When a Ga dangling bond with three N back-bonds and added SH near the Si₃N₄ interface on the polar faces of GaN (0.6 Å deep in GaN, interface 1, Ga-face (0001) GaN/Si₃N₄) is calculated with TASK (remark: one site in one model; a metastable level in HSE06; the glass itself may hold the carrier; a lower structure may be missing; the passivant also bonds to other atoms; a nearby site is lower; a lower state of another sort isn't counted; its depth differs with its charge; the same calculation in HSE06 missed its lab check), the ε(+2/+1) − E_VBM, GaN is 0.38 eV.

We ran HISS on interstitial O near the interface of HfO2 on GaN(0001) (3.5 Å into the amorphous HfO2 from interface 1, the Ga face, (0001), of GaN against HfO2, bonded to 3 Hf + 1 O at charge 0, bonded to 4 Hf at charge -2) (remark: one site in one model; a metastable level in HSE06; includes a wider rearrangement of the stack; not converged with the cell's size; the same calculation in HSE06 missed its lab check) and found that its ε(0/-1) − E_VBM, GaN is 1.63 eV and its ε(-1/-2) − E_VBM, GaN is 0.15 eV.